With r²SCAN+rVV10, we obtain for Sr2LaSb2 (No. 164) a modulus of the strontium nuclear quadrupole coupling e²Qq/h of 14.8 MHz, a maximum strontium nuclear quadrupole resonance (NQR) frequency of 2.47 MHz, a Sb-site Vzz of 5.22 ×10²¹ V/m², a (Vxx − Vyy)/Vzz at the Sb site of 0.00, a modulus of the antimony nuclear quadrupole coupling e²Qq/h of 68.6 MHz and a maximum antimony nuclear quadrupole resonance (NQR) frequency of 20.6 MHz.

With r²SCAN, we obtain for CrCo2Os (No. 63) a modulus of the cobalt nuclear quadrupole coupling e²Qq/h of 11.5 MHz and a maximum cobalt nuclear quadrupole resonance (NQR) frequency of 2.38 MHz.